Computed values

a-Si0.78B0.22O1.47N0.28 / r²SCAN+rVV10 (remark: a learned potential made the glass) / ion-clamped dielectric constant: 2.45 / static dielectric constant: 4.49
a-Ge15Sb35Se50 / r²SCAN+rVV10 (remark: a learned potential made the glass) / ion-clamped dielectric constant: 12.6 / static dielectric constant: 30.5
a-(In2O3)0.481(GeO2)0.326(ZnO)0.193 / r²SCAN+rVV10 (remark: a learned potential made the glass) / ion-clamped dielectric constant: 4.13 / static dielectric constant: 13.6
amorphous P13Se87 / r²SCAN+rVV10 (remark: a learned potential made the glass) / ion-clamped dielectric constant: 7.93 / static dielectric constant: 12.3